{"compound": "Au2CaBa", "space_group": "Amm2", "method": "r2SCAN", "DOS(EF) [per eV per atom]": 0.65}
{"compound": "V18Li2O39", "space_group": "C2/m", "method": "r2SCAN+U", "DOS(EF) [per eV per atom]": 0.096}
{"compound": "MgY3Sr3Te8", "space_group": "R-3m", "method": "r2SCAN+rVV10", "DOS(EF) [per eV per atom]": 0.24}
{"compound": "Co5TiSc4", "space_group": "P4/mmm", "method": "r2SCAN", "DOS(EF) [per eV per atom]": 0.35}
{"compound": "NbVCu2Ge4", "space_group": "P4mm", "method": "r2SCAN", "DOS(EF) [per eV per atom]": 0.23}
{"compound": "Ir2Ca2Si2B", "space_group": "C2/m", "method": "r2SCAN", "DOS(EF) [per eV per atom]": 0.21}
{"compound": "Al3Zn2La2", "space_group": "C2/m", "method": "r2SCAN", "DOS(EF) [per eV per atom]": 0.43}
{"compound": "FeTi4Ge3", "space_group": "I4/mcm", "method": "r2SCAN", "DOS(EF) [per eV per atom]": 0.59}
{"compound": "Ti5Fe4Ag", "space_group": "P4/mmm", "method": "r2SCAN", "DOS(EF) [per eV per atom]": 0.52}
{"compound": "Pt4Ge2Bi3", "space_group": "C2/m", "method": "r2SCAN", "DOS(EF) [per eV per atom]": 0.34}
{"compound": "La6P5F", "space_group": "C2/m", "method": "r2SCAN+rVV10", "DOS(EF) [per eV per atom]": 0.30}
{"compound": "Al2ScY6", "space_group": "C2/m", "method": "r2SCAN", "DOS(EF) [per eV per atom]": 0.75}